crystal & case & theory & remark & result \\
\hline
otherwise clean Ge(001)-2×1 at ε∥ = −1.5% & reaction GeH3* → GeH2* + H* (decomposition of an adsorbed fragment; the group's H moves to a surface Ge atom that is three or more bonds from its site) at the two atoms of one dimer (Ge-GeH3 and Ge-H), A = 2.48 nm² per surface cell & r2SCAN+rVV10 & - & zero-point correction to the activation barrier -0.09 eV \\
H-terminated Si(111) (one H per surface Si atom) & etch step (*Si)3Si• + C2F6(g) → (*Si)3SiF + CF3(CF2)(g) (the dangling bond taking F from C2F6), simulation cell of 1.15 nm² & r2SCAN+rVV10 & - & zero-point correction to the activation barrier (from the adsorbed state) -0.07 eV; zero-point correction to the transition-state energy (relative to the separated reactants) -0.06 eV; zero-point correction to the adsorption energy before reaction 0.01 eV; zero-point correction to the reaction energy (from the separated reactants to the separated products) -0.05 eV \\
α-cristobalite SiO$_2$(101) with a single-silanol surface concentration of 4.9 × 10¹⁴ cm⁻² & reaction O-AlMe2* + AcOH → O-AlMe(OAc)* + CH4 (co-reactant's ligand exchange; following O-H* + AlMe3 → O-AlMe2* + CH4; the grafted Al is bonded to one O and one OH of the surface), in-plane supercell area of 1.63 nm² & r2SCAN+rVV10 & - & zero-point correction to the activation barrier (from the adsorbed state) -0.11 eV; zero-point correction to the transition-state energy (relative to the separated reactants) -0.09 eV; zero-point correction to the reaction energy (from the separated reactants to the separated products) -0.05 eV \\
bare α-Al2O3(0001) & reaction SiCl3* → SiCl2* + Cl* (further dissociation; following Si2Cl6 → SiCl3* + SiCl3*; the grafted Si is bonded to one O of the surface; SiCl3 = trichlorosilyl), 1.37 nm² cell & r2SCAN+rVV10 & - & zero-point correction to the activation barrier (from the start of the path) -0.01 eV \\
NH$_2$/NH-terminated β-Si$_3$N$_4$(0001) (6.0 NH$_2$/nm², 6.0 NH/nm²) & etch step (*N)SnF3 + HCl(g) → *NH + SnClF3(g) (HCl breaking the last Sn-N back bond; once the site has reacted with 2 HF; Sn in place of the reacting Si atom; the site also has a dative bond to *NH; the site also has a dative bond to *NH2), simulation cell of 1.50 nm² & r2SCAN+rVV10 & a proton is already shared or passed in the adsorbed state; the saddle covers only a later part of the step & zero-point correction to the activation barrier (from the adsorbed state) -0.02 eV \\
bare m-HfO$_2$($\bar{1}$11) & reaction SiH4 → SiH3* + H* (dissociative adsorption), in-plane supercell area of 1.31 nm² & r2SCAN+rVV10 & - & zero-point correction to the activation barrier (from the adsorbed state) -0.06 eV; zero-point correction to the transition-state energy (relative to the separated reactants) 0.06 eV; zero-point correction to the adsorption energy before reaction 0.12 eV; zero-point correction to the reaction energy (from the separated reactants to the product) 0.07 eV \\